Computed values

Ag$_4$Au$_3$Mg$_2$ in No. 12 | EAM (force field) | atomic volume 18 Å³ per atom
TlAgRb$_2$F$_6$ in No. 12, under uniaxial strain of +2% in the [100] direction | HSE06 | calculated E$_{gap}$ 2.7 eV
Ga$_4$Pd$_2$Sc in No. 166, under uniaxial strain of +1% in the [11-20] direction | r2SCAN | atomic volume 17 Å³ per atom
CrNiSb$_2$ in No. 194 | HSE06 (remark: not the ground state) | lowest ω$_{opt}$(Γ) (< 0 if imaginary) 39.55 cm^-1
cubic YOH in No. 216 | vdW-DF3-opt1 | hole effective mass (harmonic mean over directions) 1.743 m_e
Pt$_3$Ir$_3$Cr$_2$ in No. 69, at the lattice parameters of Cr$_2$Co$_3$Ir$_3$ | r2SCAN | mean NN distance 2.601 Å | ⟨d$_{NN}$⟩ (Pt site, 12-fold coordination) 2.625 Å
ZnPdRuCa$_2$ in No. 44 | SOGGA11 | formation enthalpy -0.2 eV per atom
Zn$_5$Mg$_2$O$_7$ in No. 44, Imm2 ordered phase, 43% dissimilar pairs | r2SCAN | energy per atom referenced to the Imm2-ordered phase with 29% unlike pairs -2.059 meV/atom